Simulation summary

Q: What does HSE06 ΔSCF give for a Si atom (bonded to 3 O at 1.61 to 1.62 Å and 1 Si at 2.29 Å; 0.5 Å into the Si from the interface) in a stack of SiO2/Si(110) (model 2) (remark: atoms' shifts narrowly missed their lab check; one small model of the interface; the frozen core made Si's shifts 12% too large in test molecules)?
A: The core-level shift (CLS) of Si 2p from its mean binding energy at interior sites of the silicon layer is 2.08 eV.